Calculated properties

PdSn4 (space group Ccce), (110) surface, 8.6 Å film
functional: PBE
γ_surf: 0.50 J m-2

Al6P5N (space group P31m), neutral Al vacancy (site 3 of 3), 36-atom cell
functional: r2SCAN
remark: doubtful: the result may have an error that comes from the set-up or the analysis
mean outward relaxation of the nearest neighbours around the defect: 0.287 Å

Cr3Si-type Mo₃Pt
functional: PBE
near-Fermi-level density of states (DOS, window half-width ≈ 0.4 eV): 0.982 states/eV per atom

LiGaSe₂ (lithium gallium diselenide) (space group R3m, rhombohedral), (112̄0)-oriented surface, thickness t = 4.1 Å
functional: PBE
ionization energy: 6.27 eV

TiTaAl₆ (space group Cmmm, orthorhombic), Cd incorporated on the Al sublattice (Cd_Al) (site 3 of 3), 1-in-24 doping, with +1.5% equibiaxial strain parallel to (001), a {110} plane of the underlying tetragonal lattice
functional: r2SCAN
remark: doubtful: it includes the strain energy of another functional's geometry
substitution energy: 1.39 eV

ZnTe (zinc telluride) (space group F4̄3m, cubic)
functional: PBE
unit-cell edge length a: 6.181 Å
density: 5.428 g/cm3
avg. NN distance rNN: 2.676 Å
avg. distance from Te to its 4 NNs: 2.676 Å
measured: a = 6.102 Å (sphalerite, 298 K), density 5.65 g/cm³

MgZnGe₂O₆ (space group R3, rhombohedral), Li incorporated on the Mg sublattice (Li_Mg), substituted fraction x = 1/4
functional: PBE
net spin magnetic moment per cell: 0.980 μ_B
largest atomic spin magnetic moment: 0.050 μ_B

Hf₃Zr₂C₅ (space group R3̄m, rhombohedral)
functional: PET-MAD-S 1.6 (machine-learned potential)
C44: 179.1 GPa
Poisson's ratio (Hill): 0.190